According to MS2, rhombohedral In2PAs in R3m, No. 160 has a calculated bandgap energy of 0.41 eV.